Within r2SCAN+rVV10, Ba2NF(10-14) (R-3m) with a gadolinium scandate (001) (Pnma) overlayer is found to have a work of separation of 0.908 J m-2, a minimum atom–atom distance between film and substrate of 2.30 angstrom and an interfacial dipole energy of 1.74 eV.
P42/mnm GeO2(101) on P63mc PbI2(0001) [4H polytype] was studied in r2SCAN+rVV10 with HSE06 band edges, where its valence band lineup (GeO2 measured from PbI2) equals -1.92 eV and its conduction band lineup (GeO2 measured from PbI2) equals -0.366 eV.
a film of zirconium monosilicide (010) (Cmcm) on Sc4C3(100) (I-43d) was studied in r2SCAN+rVV10 with HSE06 band edges (remark: this method failed a lab check: a barrier's change between two metals on one substrate), where its E_c − E_F at the interface equals 0.738 eV and its E_F − E_v at the interface equals 0.231 eV.
cesium azide (112) (I4/mcm) with an Ir4Si5(001) (P21/m) overlayer was studied in r2SCAN+rVV10 (remark: this method failed a lab check: work of separation), where its work of separation equals 0.956 J m-2.
aluminum phosphate (0001) (P3121) with an aluminum(111) (Fm-3m) overlayer was studied in r2SCAN+rVV10, where its minimum atom–atom distance between film and substrate equals 1.81 angstrom and its interfacial dipole energy equals -2.30 eV.
Within r2SCAN+rVV10, silicon(111) (Fd-3m) with a sodium phosphide (10-10) (P63/mmc) overlayer is found to have a minimum atom–atom distance between film and substrate of 2.27 angstrom.
Within r2SCAN+rVV10, molybdenum ditelluride (0001) (P63/mmc) with a calcium stannate (01-12) (R-3) overlayer, lattice match 2 is found to have a work of separation of 0.416 J m-2, a minimum atom–atom distance between film and substrate of 3.24 angstrom and an interfacial dipole energy of -0.186 eV.
Within r2SCAN+rVV10, silver thiophosphate (100) (Pmn21) with a neodymium monoselenide (100) (Fm-3m) overlayer is found to have a minimum atom–atom distance between film and substrate of 2.72 angstrom and an interfacial dipole energy of -1.60 eV.
Within r2SCAN+rVV10, cadmium telluride (100) (F-43m) with a strontium telluride (100) (Fm-3m) overlayer is found to have a work of separation of 0.607 J m-2, a minimum atom–atom distance between film and substrate of 3.19 angstrom and an interfacial dipole energy of -1.17 eV.
Within r2SCAN+rVV10 with HSE06 band edges, a gallium germanium telluride (0001) (R-3m)/SrGa2Te4(010) (Cccm) heterostructure is found to have a valence band lineup (GaGeTe measured from SrGa2Te4) of -0.273 eV and a conduction band lineup (GaGeTe measured from SrGa2Te4) of -0.316 eV.
Within r2SCAN+rVV10, copper aluminum oxide (01-12) (R-3m) with a CuAu3(100) (Pm-3m) overlayer (remark: this method failed a lab check: work of separation) is found to have a work of separation of 1.15 J m-2.
Within DFT (r2SCAN), MnNi3Te4 (P-3m1) is found to have a calculated E_g of 0.00 eV.
Within r2SCAN+rVV10, a WTeSe/MoxW1−xS2 (x = 0.25) van der Waals heterostructure is found to have an interlayer binding energy per unit area of 17.7 meV Å⁻², an interfacial distance of 3.49 angstrom and an interface dipole potential step of -0.0107 eV.
Within r2SCAN+rVV10, Fm-3m BaS(100) on P21/c La2SiO5(010) is found to have a work of separation of 0.627 J m-2, a minimum atom–atom distance between film and substrate of 2.63 angstrom and an interfacial dipole energy of -0.286 eV.
V2Se9(110) (C2/c) with a gold(100) (Fm-3m) overlayer was studied in r2SCAN+rVV10, where its minimum atom–atom distance between film and substrate equals 2.51 angstrom and its interfacial dipole energy equals 0.141 eV.
titanium dioxide (100) (P42/mnm) with a LaMg(100) (Pm-3m) overlayer was studied in r2SCAN+rVV10 (remark: this method failed a lab check: work of separation), where its work of separation equals 1.99 J m-2.